DFT results

Cu2PtNiAl2 (P4mm) by r²SCAN+SOC => density of electronic states g(E) within roughly 0.2 eV on either side of the Fermi level 0.383 states/eV per atom
La2PtCu (Amm2), biaxially strained by -3.6% in the (100) plane by DFT (LDA) => density of electronic states g(E) within roughly 0.2 eV on either side of the Fermi level 0.903 states/eV per atom, mean Fermi velocity ⟨v_F⟩ 3.914 10⁵ m/s